| Compound | System | Theory | Remark | Number of electrons that the defect gives the bottom electrode's own atoms (Bader) | Number of electrons that the defect gives the top electrode's own atoms (Bader) | Bader charge of the moved O [e] | Depth of the moved O past the electrode's first metal plane [Å] |
|---|---|---|---|---|---|---|---|
| a shorted capacitor of polar (Pca21) Hf0.5Zr0.5O2 (001) between Ti-ended TiC(111) electrodes | 8 cation planes thick, ordered alloy, rock-salt TiC strained to fit the film, abrupt single-domain model, polarization counted from cubic fluorite, polarized from bottom to top, with one O moved from the film's outermost layer into the electrode at the top interface, one per 79 Å², neutral cell | r2SCAN+rVV10 | not checked against measurements; an electrode reconstructed; the defect may be spread over several sites; the film became distorted at an interface | 0.08 | -0.34 | -1.42 | 1.11 |